DFT results

| Formula | Symmetry | Method | Conduction-band effective mass at 17° from the c axis [m_e] | Electron effective mass at 13° from the b axis [m_e] | me* at 14° from the (100) plane normal [m_e] |
|---|---|---|---|---|---|
| V(SO4)F | P-1 | r2SCAN+U | 3.3 | 12 | 14 |